GGA-PBEsol predicts that NaCuC$_2$ (sodium copper carbide) (space group P4/mmm) (remark: without LO-TO splitting) has a top optical phonon of 1968 cm-1. HSE gives CsRb$_5$OTe$_2$ (space group Cm) a calculated band gap of 2.47 eV. LDA gives PdGa$_2$ intermetallic (space group Fm$\bar{3}$m) a volume of 16.6 Å³/atom. rSCAN predicts that Ti$_6$PtIn intermetallic (space group Pm$\bar{3}$) has an energy of formation of -0.42 eV/atom. GFN1-xTB (tight binding) gives ordered InAs$_{0.25}$P$_{0.75}$ (space group Pm$\bar{3}$m) (-2% [110] uniaxial strain) an energy relative to the unstrained cell of 1.406 meV/atom and a uniaxial stress, positive in tension of -1.264 GPa. vdW-DF3-opt2 gives ordered Ta$_{0.5}$Nb$_{0.5}$Co$_3$ (space group Fm$\bar{3}$m) (under biaxial strain of +3% in the (110) plane) a density of states within about 0.2 eV of the Fermi level of 1.020 states/eV per atom, an energy relative to the unstrained cell of 30.93 meV/atom and a mean in-plane stress, positive in tension of 14.22 GPa. vdW-DF-cx predicts that ordered Sr$_{0.25}$Ca$_{0.75}$Sb$_2$ (space group Cm) has an energy of formation of -0.71 eV/atom. LAK predicts that CaMg3Zn (space group I4mm) has a density of states within about 0.2 eV of the Fermi level of 0.551 states/eV per atom. r²SCAN predicts that Ni$_2$AuPb intermetallic (space group P4/mmm) has a density of 14.16 g/cm³, a mean distance to the nearest neighbour of 2.717 Å, a lattice constant a of 4.250 Å, a lattice constant c of 3.387 Å and a mean distance from the Pb site to its 12 nearest neighbours of 2.813 Å. r²SCAN predicts that MnPt$_8$ intermetallic (space group I4/mmm) (strained +2.25% in shear between [100] and [001]) has a density of states within about 0.2 eV of the Fermi level of 0.944 states/eV per atom, a spin polarisation near the Fermi level of 14.52 %, a largest spin moment on one atom of 4.121 μB, an energy relative to the unstrained cell of 2.614 meV/atom and a shear stress of 2.462 GPa. GGA-PBEsol predicts that Co5Al2 (space group R-3m) has a bulk modulus of 199 GPa. GGA-PBEsol predicts that Pt5Cu (space group Amm2) has a volume of 14.6 Å³/atom. GGA-PBEsol gives La2Rh3Ge (space group R-3m) (-1.5% biaxial strain in the (0001) plane) a density of states within about 0.2 eV of the Fermi level of 0.541 states/eV per atom, an energy relative to the unstrained cell of 5.822 meV/atom and a mean in-plane stress, positive in tension of -3.378 GPa. HSE predicts that SrHgSn intermetallic (space group P6$_3$mc) (-1% [0001] uniaxial strain) has a density of states within about 0.2 eV of the Fermi level of 0.080 states/eV per atom, an energy relative to the unstrained cell of 0.236 meV/atom and a uniaxial stress, positive in tension of -0.294 GPa. GGA-PBEsol predicts that YFe$_2$Ga$_2$C (yttrium iron gallium carbide) (space group P4/mmm) (under biaxial strain of -1.5% in the (001) plane) has a volume of 12.9 Å³/atom. vdW-DF2 predicts that Cs2SnCl4Br2 (space group C2/m) has a lowest optical phonon at the zone centre (negative if imaginary) of 35.06 cm⁻¹. BEEF-vdW predicts that Cs$_2$TeN$_2$ (space group R$\bar{3}$m) has a mean electron mass of 1.58 m_e. GGA-PBEsol gives TaW$_3$Ag$_2$ intermetallic (space group Cmmm) an energy of formation of 0.32 eV/atom. GGA-PBEsol predicts that pyrite-type SiN$_2$ (+1.5% [110] uniaxial strain) (remark: without LO-TO splitting) has a top optical phonon of 1018 cm-1. r²SCAN gives SiPb (space group Ibam) (cell parameters taken from SiSn) a mean distance to the nearest neighbour of 2.556 Å and a mean distance from the Pb site to its 4 nearest neighbours of 2.893 Å. SevenNet-l3i5 (machine-learned potential) gives BeZn$_3$Se$_4$ (beryllium zinc selenide) (space group Pm) a volume of 22.1 Å³/atom. HSE predicts that LaPt$_2$Sn$_2$ intermetallic (space group I4/mmm) (remark: doubtful: it includes the strain energy of another functional's geometry) has an energy of formation of -0.99 eV/atom. PET-OMat-S+D3(BJ) (machine-learned potential) gives ordered Mg$_{0.5}$Cd$_{0.5}$S$_{0.25}$Se$_{0.75}$ (space group P3m1) (remark: without LO-TO splitting) a top optical phonon of 357 cm-1. GGA-PBEsol gives Hf$_4$ON (space group Cmmm) a calculated band gap of 0.00 eV.